HSE06 hybrid DFT run on AlN, Mg–Zn complex (MgAl–ZnAl), charge 0, spin 1, about Cs symmetry, nucleus: Al with 4 N at 1.88 to 1.89 Å, 1.88 Å from the atom with the most spin, mean of 2 alike (remark: the isotropic part lacks core polarization) finished: aluminum-27 A-tensor principal value closest to zero = -11.5 MHz, principal ²⁷Al hyperfine coupling of second-largest magnitude = -13.0 MHz, aluminum-27 A-tensor principal value with the largest magnitude = -13.2 MHz